{"compound": "Li8N2Te", "space_group": "I41md", "system": "Bi substituting for Te, 1 in 4", "method": "vdW-DF-cx", "remark": "doubtful: it includes the strain energy of another functional's geometry", "substitutional energy [eV]": 2.17}
{"compound": "hexagonal Sr6RhSb2(10-10) slab", "space_group": "P-62m", "system": "d_slab = 7.5 Å", "method": "PBEsol", "work function [eV]": 2.63}
{"compound": "hexagonal IrCu3(10-10) slab", "space_group": "P6_3/mmc", "system": "d_slab = 13.4 Å", "method": "optB86b-vdW", "remark": "doubtful: it includes the strain energy of another functional's geometry", "surface energy [J m⁻²]": 2.23}
{"compound": "tetragonal La2Zn2In(100) slab", "space_group": "P4/mbm", "system": "d_slab = 10.8 Å", "method": "r²SCAN", "work function [eV]": 2.76}
{"compound": "triclinic Ca3MgNb2N6", "space_group": "P1", "method": "SevenNet-0 (machine-learned potential)", "ΔHf [eV atom⁻¹]": -1.11}
{"compound": "trigonal RuRh4Pt7", "space_group": "P-3m1", "system": "substitutional Cu impurity at the Pt site (site 1 of 4), dopant: Cu, 14.3%", "method": "r²SCAN", "cell parameter a [Å]": 2.733, "c-axis length [Å]": 26.65, "average distance from the dopant site to its 12 nearest neighbors [Å]": 2.662, "relative variation of the volume per atom [%]": -1.782}
{"compound": "Gd4PdGa12", "space_group": "Im-3m", "system": "Sn substituting for Ga (9-fold site), 1 in 24", "method": "MACE-MPA-0 (machine-learned potential)", "substitutional energy [eV]": 0.24}
{"compound": "cubic Ta2MoFe(110) slab", "space_group": "Fm-3m", "system": "d_slab = 4.4 Å", "method": "MGGAC", "work function [eV]": 4.56}
{"compound": "tetragonal Zn2GeTe4(101) slab", "space_group": "I-42m", "system": "d_slab = 5.3 Å", "method": "HSE06", "surface energy [J m⁻²]": 0.19}
{"compound": "tetragonal ZrRhAu", "space_group": "I4mm", "system": "substitutional Mn impurity at the Rh site, 1 out of 9", "method": "r²SCAN", "cell parameter a [Å]": 3.463, "c-axis length [Å]": 8.855, "average distance from the dopant site to its 14 nearest neighbors [Å]": 3.033, "relative variation of the volume per atom [%]": 0.674}
{"compound": "tetragonal ordered Li2S0.5Se0.5", "space_group": "P4/mmm", "system": "neutral Se-on-S antisite defect, 48-site supercell, all Δμ = 0 relative to the elemental phases", "method": "MACE-MPA-0 (machine-learned potential)", "ΔEf [eV]": 0.19}
{"compound": "T′-La438", "method": "vdW-DF-C09", "density of states N(E) averaged over approximately EF ± 0.4 eV [states/eV per atom]": 0.430}
{"compound": "tetragonal Sc2GaSn3", "space_group": "I4_1/amd", "method": "PBEsol", "volume [Å³/atom]": 21.4}
{"compound": "InPbClI2", "system": "substitutional Te impurity at the I site in a sheet, dopant: Te, 25%", "method": "HSE06", "remark": "doubtful", "work function [eV]": 4.78}
{"compound": "rhombohedral Ca4Ag3Bi", "space_group": "R-3m", "method": "HISS", "computed Eg [eV]": 0.00}
{"compound": "RbLi2AcBi2", "space_group": "P-3m1", "method": "MACE-MPA-0 (machine-learned potential)", "volume [Å³/atom]": 34.3}
{"compound": "tetragonal Ta5Rh4Pt", "space_group": "P4/mmm", "method": "r²SCAN", "cell parameter a [Å]": 2.842, "c-axis length [Å]": 19.46, "theoretical density [g/cm^3]": 15.97, "average nearest-neighbor distance ⟨dNN⟩ [Å]": 2.783, "shortest interatomic distance d_min [Å]": 2.773}
{"compound": "monoclinic ordered Sn0.5Si0.5Pb2", "space_group": "Cm", "method": "SevenNet-l3i5 (machine-learned potential)", "remark": "doubtful: it relaxed to a cell whose proportions differ from the given one's by over 8%", "ΔHf [eV atom⁻¹]": 0.27}
{"compound": "orthorhombic ScIrGa", "space_group": "Pnma", "system": "substitutional Pb impurity at the Ga site, 1 out of 8", "method": "r²SCAN", "substitutional energy [eV]": 1.57}
{"compound": "monoclinic LiCrGe2O6(001) slab", "space_group": "C2/c", "system": "d_slab = 10.2 Å", "method": "LDA+U", "remark": "doubtful: it includes the strain energy of another functional's geometry", "surface energy [J m⁻²]": 1.47}
{"compound": "orthorhombic Rb3AuSn4(100) slab", "space_group": "Pmmn", "system": "d_slab = 17.7 Å", "method": "PBEsol", "surface energy [J m⁻²]": 0.26}
{"compound": "monoclinic CaGeO3 (calcium metagermanate)", "space_group": "C2/c", "method": "LDA", "remark": "doubtful: it includes the strain energy of another functional's geometry", "ΔHf [eV atom⁻¹]": -2.65, "expt.": "CaGeO3 (triclinic, P-1): formation enthalpy = -1285.3 kJ/mol (298 K)"}
{"compound": "tetragonal Sc4Zn(101) slab", "space_group": "I4/mmm", "system": "d_slab = 12.7 Å", "method": "HSE06", "density of states N(E) averaged over approximately EF ± 0.2 eV [states/eV per atom]": 0.891}
{"compound": "SrCaPI", "space_group": "R3m", "system": "Br substituting for I, 25% Br", "method": "MS1", "computed largest eigenvalue gap in the neighborhood of the Fermi level [eV]": 2.112, "computed energy of the lowest unoccupied state relative to the highest occupied state [eV]": 2.112}
{"compound": "Co3Pt3Ni2", "space_group": "Immm", "system": "(100) surface, 5.4 Å film", "method": "HSE06", "work function [eV]": 4.51}
{"compound": "InBiSe2", "space_group": "R3m", "system": "(11-20) surface, 4.2 Å film", "method": "r²SCAN", "ionisation energy [eV]": 5.00}
{"compound": "tetragonal YTe2", "space_group": "P4/nmm", "method": "vdW-DF-C09", "remark": "doubtful", "density of states N(E) averaged over approximately EF ± 0.4 eV [states/eV per atom]": 0.161}
{"compound": "monoclinic Sc6SnSe5", "space_group": "C2/m", "system": "neutral Sn-on-Se antisite defect (site 1 of 3), 36-site supercell, all Δμ = 0 relative to the elemental phases", "method": "PBEsol", "ΔEf [eV]": 2.09}
{"compound": "cubic Mn3ZnC", "space_group": "Pm-3m", "method": "v2-sregTM", "density of states N(E) averaged over approximately EF ± 0.4 eV [states/eV per atom]": 0.666, "spin polarisation in the vicinity of the Fermi level [%]": -30.60, "max. atomic spin moment ms [μ_B]": 2.379, "expt.": "ordered moment = 1.6 μB (cubic, for Mn, ferromagnetic cubic phase, between 233 K and 380 K)"}
{"compound": "Sr3Ru4Sn4", "space_group": "I-43m", "method": "LDA", "ΔHf [eV atom⁻¹]": -0.35}
{"compound": "TiMo2Se6", "space_group": "P3m1", "system": "Te substituting for Se (site 6 of 6), 1 in 24", "method": "HSE06", "remark": "doubtful: the average over energy may be far from the value at the Fermi level itself, and can even change the other way", "density of states N(E) averaged over approximately EF ± 0.4 eV [states/eV per atom]": 0.108}
{"compound": "orthorhombic AlPS2Se2", "space_group": "P222", "system": "neutral missing S atom, 24-site supercell", "method": "r2SCAN+D3(BJ)", "mean outward displacement of first-shell atoms from the defect site [Å]": -0.025, "maximum host-atom displacement [Å]": 0.423}